Simulation summary

compound, space group, method, surface energy [J/m2]
As2NiO6(10-11) slab, #162, r2SCAN+U, 1.07